Computed values

When Cd7SSe2Te4 (Cm) (+1.6% biaxial strain in the (001) plane, other dimensions held) is calculated with DFT-PBE, the theoretical min. direct gap is 0.320 eV.